{"compound": "fluorine atom occupying an interstitial hole at the (101) twin grain boundary in MnP-type NiSi", "system": "1.01 nm² per solute atom", "method": "RPBE", "remark": "not checked against measurements; the fracture surfaces are metastable", "Rice-Wang change in cleavage work per impurity atom (negative when embrittling), impurity left in place on cleavage [eV]": -2.68}
{"compound": "Rh (fcc) sigma-9 (221)[1-10] symmetric tilt boundary containing Al", "system": "0.87 nm² per solute atom", "method": "RPBE", "remark": "only its sign in r2SCAN was checked against measurements", "Rice-Wang change in work of separation per solute atom, solute at its most stable site on either fracture surface (negative if embrittling) [eV]": -0.17}
{"compound": "interstitial F at the coincidence interface of Al-terminated θ-CuAl2(001) with TiN(001)", "system": "one solute per 0.72 nm² of interface, lattice-matched at 1:4 surface cells with a 0° twist, mismatch strain of 0.3% and 0.3% taken up by TiN", "method": "DFT (PBEsol)", "remark": "the same calculation in r2SCAN missed its lab check; an idealized interface, with no sites tried inside the TiN", "ΔW_sep per solute atom (Rice-Wang), solute on the CuAl2 fracture surface, negative for embrittlement [eV]": -0.61}
{"compound": "Mg at the Σ13 (510)[001] symmetric tilt grain boundary in fcc Cu", "system": "one solute atom per 0.98 nm²", "method": "RPBE", "remark": "only its sign in r2SCAN was checked against measurements", "Rice-Wang change in work of separation per solute atom, solute at its most stable site on either fracture surface (negative if embrittling) [eV]": 0.33}
{"compound": "Sn at the Σ7 [-111] symmetric tilt boundary with a (321) boundary plane in bcc Mo", "system": "0.93 nm² per solute atom", "method": "RPBE", "remark": "only its sign in r2SCAN was checked against measurements", "Rice-Wang change in work of separation per solute atom, solute at its most stable site on either fracture surface (negative if embrittling) [eV]": -1.74}
{"compound": "sulfur atom replacing aluminum at the Σ3 [1-10](111) symmetric tilt grain boundary in RuAl of CsCl type", "system": "0.62 nm² per solute atom", "method": "DFT (PBEsol)", "remark": "not checked against measurements; the fracture surfaces are metastable", "Rice-Wang change in cleavage work per impurity atom (negative when embrittling), impurity left in place on cleavage [eV]": -1.56}
{"compound": "S_Si substitutional defect at the Σ11 (113) symmetric [1-10]-tilt grain boundary in fluorite CoSi2", "system": "0.94 nm² per solute atom", "method": "RPBE", "remark": "not checked against measurements; the fracture surfaces are metastable", "Rice-Wang change in cleavage work per impurity atom (negative when embrittling), impurity left in place on cleavage [eV]": -1.46}
{"compound": "Cl substituting for Rh at the coincidence interface of RhAl(110) with O-terminated α-quartz SiO2(0001)", "system": "one solute atom per 1.25 nm², matched at 10:6 surface cells, rotated by 0°, SiO2 strained by 0.9% and -1.1%", "method": "r2SCAN meta-GGA", "remark": "this method missed its lab check; an idealized interface, with no sites tried inside the SiO2; the partner has distorted; a lower, rearranged form isn't counted; the conductor would break within itself first; the fracture surfaces are metastable; the bare oxygen-rich face may have a lower form", "ΔW_sep per solute atom (Rice-Wang), solute on the RhAl fracture surface, negative for embrittlement [eV]": 0.65, "ΔW_sep/A, solute on the RhAl fracture surface [J/m2]": 0.08}